{"compound": "VIrRh4", "space_group": "Cmmm", "method": "r²SCAN", "Debye temperature (elastic) [K]": 491.5}